## 6-atom nickel cluster supported on β-Si<sub>3</sub>N<sub>4</sub>(10-10) bearing 4.5 NH<sub>2</sub> and 4.5 NH per square nanometre, lowest form found, unreacted with the surface
rev-vdW-DF2 results
remark: the same calculation in r2SCAN+rVV10 missed its lab check; an atom lies within the surface
E<sub>form</sub> per atom (vs. bulk metal): 1.74 eV
reaction energy for dissociation into adsorbed fragments of 3 and 3 atoms: 1.88 eV

## a 2-atom Ti cluster on bare Ge(100), with buckled dimers (p(2×2)), lowest form found, including any reaction with the surface
rev-vdW-DF2 results
remark: the same calculation in r2SCAN+rVV10 missed its lab check; it reacts with the surface, and a lower structure may well be missing
E<sub>form</sub> per atom (vs. bulk metal): 0.06 eV
cohesive energy per atom of the adsorbed cluster, including its bonding to the surface, vs. free atoms (positive = bound): 5.32 eV

## Co_4 on the α-cristobalite SiO<sub>2</sub>(101) surface, surface Cl concentration 4.9 nm⁻², lowest form found, unreacted with the surface
GGA-PBEsol results
remark: the same calculation in r2SCAN+rVV10 missed its lab check; may include a change of the surface itself; a lower flat form between the capping groups may have been missed; a much lower form may have been missed; rests on an intact structure that is metastable against reacting with the surface; the flat form may be barely stable, or a saddle
E<sub>form</sub> per atom (vs. bulk metal): 2.93 eV
cohesive energy per atom of the adsorbed cluster, including its bonding to the surface, vs. free atoms (positive = bound): 2.89 eV

## Mo_3/m-WO<sub>3</sub>(001) (clean surface), lowest form found, unreacted with the surface
GGA-PBEsol results
remark: the same calculation in r2SCAN+rVV10 missed its lab check; may include a change of the surface itself; an atom lies within the surface; rests on an intact structure that is metastable against reacting with the surface
E<sub>form</sub> per atom (vs. bulk metal): 1.57 eV
cohesive energy per atom of the adsorbed cluster, including its bonding to the surface, vs. free atoms (positive = bound): 5.55 eV

## Nb_4 cluster on the clean Ti-terminated TiN(111) surface, lowest form found, unreacted with the surface
r2SCAN+rVV10 results
remark: this method missed its lab check; the slab's magnetism may be an artefact
E<sub>form</sub> per atom (vs. bulk metal): 0.79 eV
cohesive energy per atom of the adsorbed cluster, including its bonding to the surface, vs. free atoms (positive = bound): 5.97 eV
reaction energy for dissociation into adsorbed fragments of 2 and 2 atoms: 0.79 eV